Computed values

crystal, symmetry, method, result, experiment
tetragonal Be2PdS3, P4_2/mmc, r2SCAN, crystal density 3.85 g cm⁻³; energy above the lowest-energy combination of other phases 22 meV atom⁻¹; E_coh per atom 4.38 eV/atom, -
GdBeGe, P-6m2, r2SCAN, crystal density 7.16 g cm⁻³; E_coh per atom 4.61 eV/atom; electronic density of states at the Fermi level N(EF) 0.429 per eV per atom, -
monoclinic Pb2InNbO6, P2_1/c, r2SCAN, crystal density 8.54 g cm⁻³; E_coh per atom 5.16 eV/atom, -
hexagonal Na3BO3, P6_3/m, r2SCAN, crystal density 2.51 g cm⁻³; energy above the lowest-energy combination of other phases 30 meV atom⁻¹; E_coh per atom 4.68 eV/atom, -
monoclinic B7O9F3, C2, PBE, crystal density 0.88 g cm⁻³; energy above the lowest-energy combination of other phases -5 meV atom⁻¹; E_coh per atom 6.43 eV/atom, -
rhombohedral Li6BN3, R-3c, PBE, crystal density 1.92 g cm⁻³; energy above the lowest-energy combination of other phases 62 meV atom⁻¹; E_coh per atom 3.77 eV/atom, -
orthorhombic Ti2MoB4, Imm2, r2SCAN, crystal density 5.86 g cm⁻³; energy above the lowest-energy combination of other phases 12 meV atom⁻¹; E_coh per atom 6.64 eV/atom; electronic density of states at the Fermi level N(EF) 0.10 per eV per atom, -
hexagonal Ba3Pt5Ga6, P-62m, r2SCAN, crystal density 8.79 g cm⁻³; energy above the lowest-energy combination of other phases 208 meV atom⁻¹; E_coh per atom 4.36 eV/atom; electronic density of states at the Fermi level N(EF) 0.67 per eV per atom, -
monoclinic RbSrCaCl5, P2_1/c, r2SCAN+rVV10, crystal density 3.08 g cm⁻³; energy above the lowest-energy combination of other phases -5 meV atom⁻¹; E_coh per atom 4.20 eV/atom, -
rhombohedral PbLuCuS3, R3m, r2SCAN+rVV10, crystal density 6.94 g cm⁻³; energy above the lowest-energy combination of other phases 64 meV atom⁻¹; E_coh per atom 4.73 eV/atom, "PbLuCuS3 (phase not stated): density 7.124 g/cm³ (orthorhombic, calculated from X-ray cell)"
β-MgH2, Pa-3, r2SCAN, crystal density 1.59 g cm⁻³; energy above the lowest-energy combination of other phases 37 meV atom⁻¹; E_coh per atom 2.36 eV/atom, "MgH2 (P42/mnm): density 1.45 g/cm³, cohesive energy 658.3 kJ/mol (enthalpy of atomisation at 298 K)"
orthorhombic Ba2YInSe5, Cmc2_1, PBE, crystal density 5.24 g cm⁻³; energy above the lowest-energy combination of other phases -2 meV atom⁻¹; E_coh per atom 4.25 eV/atom, -
RbAu5, P6/mmm, r2SCAN, crystal density 13.49 g cm⁻³; energy above the lowest-energy combination of other phases -43 meV atom⁻¹; E_coh per atom 3.19 eV/atom; electronic density of states at the Fermi level N(EF) 0.22 per eV per atom, -
monoclinic KLiNi2O4, C2/m, r2SCAN+U, crystal density 4.72 g cm⁻³; energy above the lowest-energy combination of other phases 41 meV atom⁻¹, -
tetragonal Th3O4S2, I4/mmm, r2SCAN+rVV10, crystal density 9.15 g cm⁻³; energy above the lowest-energy combination of other phases 2 meV atom⁻¹; E_coh per atom 7.75 eV/atom, -
monoclinic B3PO6, C2, PBE, crystal density 0.76 g cm⁻³; energy above the lowest-energy combination of other phases 69 meV atom⁻¹; E_coh per atom 6.27 eV/atom, -
Li3Ni4PtGa2, R-3m, r2SCAN, crystal density 8.55 g cm⁻³; E_coh per atom 3.83 eV/atom; electronic density of states at the Fermi level N(EF) 0.33 per eV per atom, -
cubic BaSi2, P4_332, r2SCAN, crystal density 4.21 g cm⁻³; energy above the lowest-energy combination of other phases 22 meV atom⁻¹, "BaSi2 (orthorhombic BaSi2 type, Pnma): density 3.68 g/cm³"
triclinic P4S13, P1, r2SCAN+D4, crystal density 1.86 g cm⁻³; energy above the lowest-energy combination of other phases 97 meV atom⁻¹, -
AlPO4, I-4, r2SCAN, crystal density 2.20 g cm⁻³; energy above the lowest-energy combination of other phases 7 meV atom⁻¹; E_coh per atom 5.91 eV/atom, "AlPO4 (berlinite, P3121): density 2.57 g/cm³"
tetragonal Mn5SiB2, I4/mcm, r2SCAN, crystal density 6.65 g cm⁻³; E_coh per atom 4.50 eV/atom; electronic density of states at the Fermi level N(EF) 0.52 per eV per atom, -
hexagonal CaZnSn, P6_3mc, r2SCAN, crystal density 5.26 g cm⁻³; energy above the lowest-energy combination of other phases -56 meV atom⁻¹; E_coh per atom 2.86 eV/atom; electronic density of states at the Fermi level N(EF) 0.09 per eV per atom, -
Ag2FeO4, Fd-3m, r2SCAN, crystal density 6.34 g cm⁻³; energy above the lowest-energy combination of other phases 88 meV atom⁻¹; E_coh per atom 3.74 eV/atom, -
trigonal BaFe2Si2O8, P-3, r2SCAN+U, crystal density 3.54 g cm⁻³; energy above the lowest-energy combination of other phases 29 meV atom⁻¹, -